Calculated properties

| formula | case | functional | remark | O K-edge NEXAFS onset shift referenced to the same atom without the defect [eV] | centre-of-gravity shift of the O K-edge absorption spectrum with respect to the same atom in the defect-free cell [eV] |
|---|---|---|---|---|---|
| a-Ga-Zn-O (cation ratio Ga:Zn = 2:1) | O atom (neighbours Ga at 1.83 Å (which has 4 O), Ga at 1.84 Å (4 O), Zn at 1.94 Å (4 O); 2.25 Å from the defect) at an O vacancy (charge 0; the missing O was bonded to 2 Ga and 1 Zn; nearest metals Ga at 1.4 Å, Ga at 1.7 Å, Zn at 2.3 Å, Ga at 3.1 Å and Ga at 3.1 Å) | LAK with a full core hole on r2SCAN geometries | such values missed their lab check; a learned potential made the glass | 0.37 | 0.09 |